Simulation summary

formula, case, theory, remark, "relaxed depth of the Cl that stays (below the host's highest atom, negative above it) [Å]", "number of the slab's bonds left broken (between the atoms that remain, after relaxing)", "number of new bonds in the slab (between the atoms that remain, after relaxing)"
"bare Si(100), with buckled dimers (p(2×2))", "one impact of a neutral 25 eV Cl atom, incident along the normal, aimed at a point 0.1 Å from the highest Si atom, on a line that passes 0.10 Å from Si at the top and 1.82 Å from Si 1.4 Å below the top, slab at 0 K", r²SCAN molecular dynamics, "not checked against measurements; one trajectory, not a mean", 0.100, 13, 17